DFT results

GaRuSr2 (space group R3m) by r2SCAN+SOC → formation energy -0.2 eV atom⁻¹
rock-salt TiN by PBEsol+DMFT → largest lasting magnetic moment of any d shell in the paramagnetic regime 0.091 Bohr magnetons, maximum equal-time d-shell moment 1.426 Bohr magnetons, quasiparticle mass enhancement factor m*/mb 1.187
AlRu2Ta (space group I-4m2) by r2SCAN → mass per unit volume 11.61 g/cc, mean nearest-neighbor separation 2.599 angstrom, unit cell dimension a 3.675 angstrom, lattice parameter c 8.684 angstrom, avg. NN distance at the Al site (12 neighbors) 2.762 angstrom
Ge7Sn (space group Cm) by PBEsol → atomic volume 24 Å³ per atom
Al4PtRu3 (space group Pmmm) by LDA (VWN) → electronic DOS in a window of about ±0.2 eV centered on the Fermi energy 0.552 states/eV per atom
InPdTi (space group Cmcm), same cell size and shape as HfPdIn by r2SCAN → electronic DOS in a window of about ±0.2 eV centered on the Fermi energy 0.558 states/eV per atom, near-EF spin polarization -11.67 %, maximum spin magnetic moment on a single atom 0.671 Bohr magnetons, Drude ħω_p (rms average over x, y and z) 3.490 eV, bulk resistivity × MFP, directional mean 17.11 10⁻¹⁶ Ω m²
CoLu6O12 (space group R-3) by r2SCAN → lowest optical phonon frequency at Γ (imaginary shown as negative) 73.52 cm-1
Ga2TeSe (space group P-6m2), uniaxially strained by +1.2% along [11-20] by vdW-DF2 → elastic strain energy 0.687 meV/atom, uniaxial tensile stress (negative in compression) 0.630 GPa
Nb2As (space group I4/mmm) by PBEsol → electronic DOS in a window of about ±0.2 eV centered on the Fermi energy 0.708 states/eV per atom
Ba2Au3 (space group R-3m) by r2SCAN → formation energy -0.8 eV atom⁻¹
Pb3GeSn2 (space group P3m1) by LDA → formation energy 0.2 eV atom⁻¹
CoRbSe2 (space group I-4m2) by PET-OMat-S (machine-learned potential) → lowest optical phonon frequency at Γ (imaginary shown as negative) 78.14 cm-1
PdNbTa2 (space group P4/mmm) by PBEsol → elastic tensor component C13 184.1 GPa, elastic tensor component C33 269.1 GPa, elastic tensor component C44 79.94 GPa, Voigt-Reuss-Hill Poisson ratio ν_VRH 0.349, polycrystalline longitudinal sound velocity 4.715 km s⁻¹, polycrystalline shear wave velocity 2.272 km s⁻¹
AlGaMgSeS2Te (space group P1), ε_biax = +1.6% in the (001) plane by r2SCAN → elastic strain energy 1.777 meV/atom, ⟨σ∥⟩ (tension positive) 0.684 GPa
hexagonal ZrO (space group P-62m), +1.8% shear strain between [0001] and [1-100] by HSE06 → lowest optical phonon frequency at Γ (imaginary shown as negative) 195.0 cm-1
YLi5O4 (space group C2/m) by r2SCAN+D3(BJ) → average ε∞ 3.209, polarization-averaged long-wavelength refractive index 1.791